Computed values

NbAl3 (space group I4/mmm), Rh migration by the vacancy mechanism, on Al's site, paired with a vacancy of Al by r²SCAN => QB(Rh, TS) from Bader charge analysis -1.57 e, transition-state rhodium magnetic moment 0 μ_B, relaxation volume ΔV_rel at the transition state -3.5 Å³, shortest Rh–Al separation in the transition-state geometry 2.54 Å, shortest Rh–Nb separation in the transition-state geometry 2.67 Å
an As dangling bond (backed by two Ga and one Al) with S in place of the As near the interface of Al2O3 on As-terminated GaAs(001), 1.0 Å into the GaAs from interface 2, the lower As-terminated (001) face of GaAs against Al2O3 by HISS (remark: one site in one model; not checked against measurements) => passivation reaction energy (negative if exothermic) exchanging atoms with orthorhombic S8 and grey As (Fermi level at mid-gap of GaAs) -0.77 eV
hydroxylated alpha-phase Al₂O₃ (0001) with 15.3 × 10¹⁴ bridging OH groups per cm², Cl atom (in Cl2Hf; bonded to Hf; one of 2 alike) of the adsorbed product of the step O-H* + O-HfCl3* → (O)2HfCl2* + HCl (earlier: HfCl4 binds at O-H and loses Cl as HCl), adsorbed at an areal density of 0.73/nm² by HSE06 ΔSCF on r2SCAN+rVV10 geometries (remark: its lab check passed, but had no case like this; the product may have lower forms) => Cl 2p3/2 core-level binding energy (CLBE, from the surface's pre-adsorption vacuum level, aligned to one measured peak) 202.67 eV
amorphous InGaZnO₄, O atom (bonded to 3 In and 1 Zn; 3.48 Å from the defect) at an O vacancy with one H 3.5 Å away (charge -1; as H on metal; the missing O was bonded to 3 In and 1 Ga; the metals nearest to the vacant site are In at 1.6 Å, In at 1.8 Å, In at 2.2 Å, Zn at 3.5 Å and Ga at 3.6 Å) by LAK on r2SCAN geometries (remark: such values missed their lab check; a learned potential made the glass; metals trap two of the electrons, and in HSE06 such forms are almost never as stable as charge +1) => ¹⁷O QCC (C_Q) 1.73 MHz